Calculated properties

orthorhombic Ba1 Bi1 I1 O2 in Cmcm, orthorhombic was studied in r2SCAN, where its per-atom electron population of the occupied O(2p) states equals 5.1, its centroid of the occupied O 2p PDOS (E_VBM = 0) equals -1.94 eV, its per-atom electron population of the occupied I(5p) states equals 5.7 and its centroid of the occupied I 5p PDOS (E_VBM = 0) equals -1.27 eV.
trigonal K3 O9 U2 Y1 in P-3m1, trigonal was studied in r²SCAN shifted to the HSE06 gap, where its refractive index perpendicular to the c axis at 589 nm equals 2.03 and its refractive index nc at 589 nm equals 2.04.